When GeHfO$_{8}$Pb$_{2}$ (space group #47) (on the lattice of HfSn2GeO8) is calculated with HSE06, the calculated smallest direct gap is 2.260 eV. When AgLu$_{2}$Pd (space group #123) (on the lattice of Sc2PdAg) is calculated with r²SCAN, the density of states within about 0.2 eV of the Fermi level is 0.600 states/eV per atom and the mean Fermi velocity is 6.275 10⁵ m/s. We ran PBEsol on Cl$_{6}$In$_{2}$LaRb (space group #146) (+0.8% biaxial strain in the (10-10) plane) and found that its volume is 35 Å³/atom. We ran SCAN+rVV10 on Br$_{2}$HIRb$_{4}$ (space group #10) and found that its volume is 40 Å³/atom. When GaI$_{4}$LiNa$_{2}$ (space group #139) is calculated with HSE06, the energy of formation is -1.2 eV/atom. We ran PBEsol+D3(BJ) on PCl3 (space group P63) and found that its volume is 26 Å³/atom. When Cu$_{2}$In$_{6}$LaY (space group #38) is calculated with PBEsol, the bulk modulus is 73 GPa. We ran PBEsol on CuIn$_{4}$Ni$_{2}$ (space group #139) (remark: without LO-TO splitting) and found that its top optical phonon is 210 cm-1.